Calculated properties

A neutral As-site vacancy (VAs) in Ga2NAs in P-4m2, no. 115 (32-atom supercell, referenced to the pure elements) was studied in PET-MAD-S 1.6 (machine-learned potential), where its ΔE_f equals -0.1 eV. A neutral Si-site vacancy (VSi) in ordered Ge0.75Si0.25 in R-3m, no. 166 (silicon-rich, 72 atoms/cell) was studied in GGA-PBE, where its ΔE_f equals 2.3 eV. A neutral Ti-site vacancy (VTi) in GeTiO4 in F-43m, no. 216 (24-atom supercell, referenced to the pure elements) was studied in GGA-PBEsol, where its ΔE_f equals 16.9 eV. Within LDA, a neutral K vacancy (12-fold site) in K3NbO8 in I-42m (24-atom cell, from the pure elements) (remark: doubtful: it includes the strain energy of another functional's geometry) is found to have a ΔE_f of 4.4 eV.